Simulation summary

formula & system & theory & remark & E$_{seg}$ (referenced to the film center, negative if favorable) [eV per Al] \\
\hline
freestanding (001)-oriented antipolar Pbca ZrO$_{2}$ thin film with a thickness of 6 cation layers & indexed using lattice constants 10.1 × 5.3 × 5.1 Å, uncoated, 1 V_O and 2 Zr-site Al per lateral cell of 53 Å², dopants confined to the second cation plane from the top & r2SCAN on r2SCAN+rVV10 geometries & the same calculation in r2SCAN+rVV10 missed its lab check; includes a lasting rearrangement of the host; the doped film is only metastable with the dopants in the middle; includes a rearrangement of a face with the dopants in the middle & -0.710 \\